Computed values

crystal  space group  case  functional  remark  result
Ag₃FrP₂Rb₂  R3̄m, no. 166  -  DFT-PBEsol  doubtful  mean electronic relative permittivity 7.630; long-wavelength refractive index (mean over directions) 2.762
Cs5F4Cl  C2/m  +1.12% shear strain between [100] and [010]  DFT-r2SCAN  -  energy relative to the unstrained cell 0.171 meV/atom; shear stress 0.163 GPa